First-principles data

Within optB86b-vdW, pyrite-type rhodium diselenide is found to have a net moment of 0.00 μB per atom. Within PBE, huntite-type gadolinium iron borate (remark: in its own antiferromagnetic order) is found to have a net moment of 0.00 μB per atom. Within rVV10, GdC2 (I4/mmm) (remark: in its own antiferromagnetic order) is found to have a net moment of 0.00 μB per atom. corundum-type titanium sesquioxide (#167) was studied in PBE, where its net moment equals 0.00 μB per atom.